Simulation summary

crystal & symmetry & case & theory & average distance from Nb to its 12 nearest neighbors [angstrom] \\
\hline
TiNbCo2Pt2Al2 & Pmmm & 1 + 1 superlattice & DFT-r2SCAN & 2.727 \\